At the r²SCAN+rVV10 level, a rearranged form of fluorinated α-Al2O3(1-102), with terminal F and bridging F, after replacing 2.5 O per nm² by 2 F each (1.22 nm² cell) (remark: a rebuilt layer, which a real surface needn't reach) shows a no. of broken back bonds (whole cell) of 12.

According to DD-r²SCAN, Al on Si's site next to Si on C's site in 4H-SiC (P63mc) (on the quasi-cubic site of C and the quasi-cubic site of Si, net spin 0 μB at charge +1 and 1 μB at charge 0) has a mass-weighted atomic displacement between the relaxed +1 and 0 charge states of 1.64 amu^½ Å and a maximum atomic displacement between charge states +1 and 0 of 0.25 Å.

At the HSE06 on r²SCAN geometries level, F in an interstitial site at the As core of the perfect 60° dislocation in gallium arsenide (F-43m, cubic) (Burgers vector 1/2⟨110⟩, line along ⟨110⟩, glide plane (111), core structure: glide set, with a 5/7 ring and a single period, one defect per 16.0 Å of line) (remark: not checked against measurements) shows a thermodynamically stable defect charge state at the core, midgap Fermi level of 1 e, a thermodynamically stable defect charge state in bulk, midgap Fermi level of -1 e and a charge transition level ε(+1/-1) in the bulk, relative to the VBM of 0.23 eV.

According to optB88-vdW//rev-vdW-DF2, the reaction Zr(CH3CH(CH2)CH3)F3* → Zr(CH3C(CH2)CH3)F3* + H* on Al-terminated D023-ZrAl3(110) (remark: this method puts whole depositions too far uphill) has a ΔE of reaction with adsorbates at infinite separation of 0.07 eV.

According to HSE, a nearest-neighbor C_O–F_O pair in hafnium oxide (Pca21, orthorhombic) (charge 0, spin 1/2, on the O site with 3 Hf at a mean 2.10 Å and the O site with 4 Hf at a mean 2.18 Å, about C1 symmetry, nucleus: Hf with 6 O at 2.07 to 2.30 Å and 1 C at 2.23 Å, 2.23 Å from the atom with the most spin) (remark: this charge is never the stable one; the electron may be partly the host's own; the isotropic part lacks core polarization) has a ¹⁷⁷Hf principal hyperfine coupling constant (smallest in magnitude) of 75.7 MHz, a ¹⁷⁷Hf A-tensor eigenvalue of intermediate magnitude of 77.1 MHz and a largest-magnitude principal value of the ¹⁷⁷Hf hyperfine tensor of 116 MHz.

According to TASK on r²SCAN+rVV10 geometries, a shorted capacitor of polar (Pca21) Hf0.5Zr0.5O2 (001) on Ti-ended TiN(111) and under Al(111) (8 cation planes thick, ordered alloy, rock-salt TiN and fcc Al strained to fit the film, abrupt single-domain model, polarization counted from cubic fluorite, at the top electrode) (remark: the same calculation in r2SCAN+rVV10 missed its lab check; the top electrode is strained by up to 6.9%; an electrode reconstructed; includes any change in the interface's bonding) has an electron barrier change ΔΦn upon polarization switching (away from the electrode minus toward it) of -0.56 eV.

At the r²SCAN molecular dynamics level, one impact of a neutral 5 eV O atom on NH2/NH-terminated amorphous Si3N4 after structural rearrangement (incident along the normal, on a line that passes 1.12 Å from N 4.2 Å below the top and 0.41 Å from Si 5.2 Å below the top, slab at 0 K, depths below the host's highest atom, negative above it) (remark: the total energy wasn't well conserved; one trajectory, not a mean; a learned potential made the glass) shows a kinetic energy of the substrate at t = 1.2 fs of 0.00 eV, a kinetic energy of the substrate at t = 9.2 fs of 0.00 eV, a kinetic energy of the substrate at t = 17.2 fs of 0.01 eV, a kinetic energy of the substrate at t = 25.2 fs of 0.02 eV, a kinetic energy of the substrate at t = 33.1 fs of 0.03 eV and a kinetic energy of the substrate at t = 41 fs of 0.10 eV.

At the r²SCAN with a full core hole level, an O atom (neighbours Ga at 1.89 Å (which has 4 O), Ga at 1.92 Å (5 O), Ga at 2.05 Å (5 O), Ga at 2.07 Å (6 O)) in amorphous InGaZnO4 of low density (5.53 g/cm³) (defect-free, quenched sample 7, 1 eV broadening, energy scale calibrated to ZnO's measured peak) (remark: not checked against measurements; a learned potential made the glass) shows a cross section at the 1st of 2 maxima in the O K-edge NEXAFS spectrum of 1.55 Mb and an O K-edge XANES peak height (absolute cross section, 2nd of 2 peaks) of 0.83 Mb.

At the RPBE//r²SCAN+rVV10 level, the etch step CH3F(g) → CH3 (on 3 W) + F (on 1 W) (CH3F breaking its C-F bond) on W (110) surface, no adsorbates (1.13 nm² cell) (remark: not checked against measurements; its electronic state is in doubt) shows an intrinsic activation energy (relative to the adsorbed reactant) of 0.74 eV, a transition-state energy relative to the separated reactants of 0.87 eV, an activation barrier in the reverse direction of 2.73 eV and an overall barrier height, max(Ej − Ei) for state j after state i of 0.87 eV.

According to r²SCAN, diamond:As (Fd-3m host, 0.781% As occupancy of the C sites, 1.4×10²¹ dopants per cm³) (periodic array of neutral dopants, at the undoped r2SCAN lattice, no spin-orbit coupling) (remark: not checked against measurements) has a VBM shift upon doping, with host-core alignment of -0.007 eV, a spectral weight retained by the valence band edge of 99 %, an As character of the VBM of 1.1 %, an EC(doped) − EC(undoped) with the host cores aligned of -0.135 eV, a remaining spectral weight at the bottom of the conduction band of 97 % and a fraction of the conduction band edge state on arsenic of 5.9 %.

According to PBEsol on HSE06 geometries, In on Sn's site next to N on O's site in rutile SnO2 (P42/mnm) (charge +3, spin 1/2, about C1 symmetry, nucleus: Sn with 6 O at 2.01 to 2.16 Å, 3.18 Å from the atom with the most spin) (remark: the isotropic part lacks core polarization) has an isotropic component of the tin-119 hyperfine tensor of 25.5 MHz and an anisotropic ¹¹⁹Sn hyperfine coupling constant b (A∥ = a + 2b) of -1.88 MHz.

According to PBEsol on rescaled r²SCAN geometries, a freestanding (100) thin film (t = 1.83 nm) of Al-Sc compound Al2Sc (Fd-3m, cubic) (19 atomic layers, both faces Al-terminated) has a density of states at the Fermi level of 0.590 states/(eV atom).

At the r²SCAN ΔSCF level, an In atom (with a share of the trapped electrons; neighbours O at 2.25, 2.30, 2.31, 2.40 and 2.64 Å; nearest metal Zn at 3.27 Å; 2.5 Å from the defect) at an O vacancy holding one H (charge -1; as H on metal; the missing O was bonded to 1 In, 1 Ga and 1 Zn; nearest metals Zn at 2.2 Å, Ga at 2.2 Å, In at 2.5 Å, Ga at 2.8 Å and Zn at 3.1 Å) in amorphous In-Ga-Zn oxide (In:Ga:Zn = 1:4:1) (remark: not checked against measurements; a learned potential made the glass; it may ionize in a larger cell; metals trap two of the electrons, and in HSE06 such forms are almost never as stable as charge +1; without the cell's charged background, about 0.2 eV higher per unit of positive charge) shows an In 3d core-level shift (CLS) from the mean In binding energy in the pristine film of -1.40 eV.

According to LAK on r²SCAN geometries, an H atom (of a hydroxyl; nearest O at 0.984 and 1.86 Å; its O has Zn at 1.97 Å (which has 5 O), Zn at 2.16 Å (4 O), In at 2.22 Å (6 O)) at interstitial H (charge +1; as a hydroxyl; nearest metals Zn at 2.4 Å, In at 2.5 Å, Zn at 2.5 Å, Ga at 2.6 Å and Zn at 2.7 Å) in amorphous In-Ga-Zn oxide (In:Ga:Zn = 3:2:1) (remark: such values missed their lab check, which had only other elements; a learned potential made the glass) has a ²H quadrupolar coupling constant (C_Q) of 0.232 MHz and an EFG tensor asymmetry of 0.08.

According to r²SCAN, the (10-10) surface plane of boron nitride (P63mc, hexagonal) (wurtzite structure, 19.8 Å slab, relaxed in the 1×1 cell, cut between atomic planes 1.47 Å apart, with B and N outermost on both sides, for the N atom 0.58 Å below the outermost atom) has an outward displacement from the ideal bulk position of 0.10 Å, an in-plane shift Δr∥ from the bulk lattice site of 0.03 Å, a Bader charge of -2.25 e and a shortest nitrogen-boron distance of 1.501 Å.

At the GGA-PBEsol level, diffusion of the interstitial C along the coincidence interface of tetragonal MoSi2(110) with Ru(0001) (matched at 7:19 surface cells, rotated by 4.2°, Ru strained by 1.6% and 1.3%) (remark: the same calculation in r2SCAN missed its lab check; an idealized interface) shows an E_segr vs the same defect in bulk MoSi2 (<0 = bound) of -3.45 eV.

At the r²SCAN+rVV10 on rescaled rev-vdW-DF2 geometries level, Zr_Rh in the outermost atomic layer of Rh(100) (remark: the same calculation in rev-vdW-DF2 missed its lab check on pure metals) shows an energy to replace one rhodium atom with zirconium using the elemental solids as reservoirs of -2.79 eV and an impurity segregation energy, E(this site) − E(same site type 3.7 Å deep) of -0.69 eV.

At the r²SCAN level, a nearest-neighbor Be_In–N_P pair in zinc blende indium phosphide (in its lowest form at each charge) shows a lowest principal value of the defect elastic dipole, q = +2, Fermi energy at the valence-band maximum (expansion positive) of 2.8 eV, a median eigenvalue of Pij for q = +2 and EF = Ev (positive = lattice expansion) of 6.1 eV and a maximum eigenvalue of the elastic dipole tensor Pij for q = +2 and EF = E_VBM (positive = expansive) of 10.6 eV.

According to rev-vdW-DF2, CH2N* → CH2* + N* on the Al-terminated NiAl(100) surface has a C-N bond length in the transition state (breaking bond) of 2.12 Å, a ν_imag of the transition state (magnitude, slab frozen) of 457 cm^-1, a Bader charge on the adsorbate in the transition state (net) of -2.67 e and a ZPVE correction to the forward barrier height of -0.10 eV.

According to r²SCAN, platinum interstitial in amorphous TaN (relaxed from the largest voids, mean over sites) (remark: not checked against measurements; a learned potential made the glass; an estimate, as the glass settled further at some sites) has an E_sol vs. bulk Pt of 0.65 eV.

At the LAK on r²SCAN geometries level, diamond:Si (Fd-3m host, 0.781% Si occupancy of the C sites, 1.4×10²¹ dopants per cm³) (periodic array of neutral dopants, at the undoped r2SCAN lattice, no spin-orbit coupling) (remark: not checked against measurements) shows a free carriers per dopant in the host bands of 0.00.

At the RPBE level, B diffusion along the Σ11 (113)[1-10] symmetric tilt grain boundary in bcc Mo (remark: the same calculation in r2SCAN missed its lab check) shows a ΔE_sub of B relative to the most stable B state there of 1.35 eV and an E(B_i) − E(most stable B state there) of 0.00 eV.

At the BEEF-vdW on rev-vdW-DF2 geometries level, an ordered monolayer of the phosphonic acid C11H23O3P (R-PO(OH)2 → RPO3H* + ½ H2, R = undec-10-enyl) on bare Ni(111) (3.21 molecules per nm², 1 per cell) (remark: this kind of calculation missed its lab check; such changes were mostly too negative) shows a work function shift relative to the uncoated surface of -0.65 eV.

According to ωB97X-D3(BJ), the transition state of the gas-phase protolysis SiH2(CH3)(N(CH3)2) + H2 → SiH3N(CH3)2 + CH4 (singlet path) has a length of the developing hydrogen–carbon bond of 1.38 Å and a Mayer bond order between the bond-forming H and C atoms of 0.36.

According to rev-vdW-DF2//r²SCAN+rVV10, the removal of one surface atom as NH3(g) on GaN(10-10) slab, initially bare, with H surface coverage of 6.1 atoms per square nanometre (0.99 nm² cell) (remark: not checked against measurements; an upper bound) has a lowest removal energy found among the sites, with any ligands supplied by the surface of 3.18 eV.

At the r²SCAN molecular dynamics level, one impact of a neutral 25 eV Ar atom on Si(100)-(2×1) dimer rows capped with one H per dimer atom, 6.8 H per nm² swapped for Cl (incident along the normal, on a line that passes 1.95 Å from Cl 1.9 Å above the top and 1.23 Å from Si 2.5 Å below the top, slab at 0 K, depths below the host's highest atom, negative above it) (remark: one trajectory, not a mean) shows a projectile dNN (t = 670.3 fs) of 3.98 Å.

According to r²SCAN, a Ga atom (with a share of the trapped electrons; neighbours O at 1.92, 1.93 and 1.94 Å; nearest metal Zn at 2.49 Å; 1.62 Å from the defect) at an O vacancy holding one H (charge -1; as H on metal; the missing O was bonded to 1 Ga and 2 Zn; nearest metals Ga at 1.6 Å, Zn at 1.7 Å, Zn at 2.3 Å, Zn at 3.1 Å and Zn at 3.2 Å) in amorphous In-Ga-Zn-O (In:Ga:Zn = 1:1:4) (remark: such values missed their lab check; a learned potential made the glass; metals trap two of the electrons, and in HSE06 such forms are almost never as stable as charge +1) has a C_Q(⁷¹Ga) of -23.3 MHz and an EFG tensor asymmetry of 0.34.

According to r²SCAN with HSE06 band edges, H_P in InAlP2 (indium aluminum phosphide) (P-4m2, tetragonal) (remark: such peaks were too low in GaN) has a peak photon energy emitted if electron capture by the +2 charge state is radiative of 0.90 eV.

At the HSE level, a nearest-neighbor Fe_Ga–Mg_Ga pair in beta-gallium oxide (charge -1, spin 5/2, on the Ga site with 6 O at a mean 2.00 Å and the Ga site with 6 O at a mean 2.00 Å, about C1 symmetry, nucleus: O with 2 Ga at 1.84 to 1.97 Å, 1 Fe at 2.07 Å and 1 Mg at 2.14 Å, 2.07 Å from the atom with the most spin) shows an oxygen-17 hyperfine interaction tensor eigenvalue closest to zero of -8.12 MHz, a ¹⁷O principal hyperfine coupling constant (middle by magnitude) of -8.77 MHz, a ¹⁷O principal hyperfine coupling constant (largest in magnitude) of -16.2 MHz and a core spin-polarisation contribution to A_iso(¹⁷O) of 2.17 MHz.

According to PBEsol ΔSCF on r²SCAN geometries, Al on Y's site next to F on O's site in cubic Y2O3 (Ia-3) (charge +1, on the Y site with 6 O at 2.25 to 2.33 Å, atom: Al with 4 O at 1.82 to 1.88 Å, part of the defect) (remark: such values missed their lab check, which had only other elements) has a ΔEB(Al 2p) relative to Al_Y (q = 0) of 0.18 eV.

According to ωB97X-D3(BJ), the reactant complex of the gas-phase oxidative addition Ru(Me-amd)2(CO) + CH4 → RuH(Me-amd)2(CH3)(CO) (singlet; Me-amd: N,N'-dimethylacetamidinate) has an interatomic distance R(C-H) for the bond cleaved during the reaction of 1.10 Å, a carbon-hydrogen bond order from Mayer analysis for the bond that the reaction breaks of 0.93, a Ru-C internuclear distance for the bond formed in going from reactants to products of 2.73 Å, a Mayer bond index of the Ru-C bond that the reaction creates of 0.14, a Ru-H internuclear distance for the bond formed in going from reactants to products of 2.32 Å and a Mayer bond index of the Ru-H bond that the reaction creates of 0.06.

At the HSE06-D3(BJ)//r²SCAN+rVV10 with a ωB97M-V cluster correction level, the etch step (*O)SiF3 + ClF3(g) → *OClF2 + SiF4(g) (ClF3 breaking the last Si-O back bond; once the site has reacted with 2 HF) on α-cristobalite SiO2(101) with 4.9 F per nm² (1.63 nm² cell) (remark: not checked against measurements) shows a ΔE_ads prior to reaction (< 0 when bound) of -0.38 eV.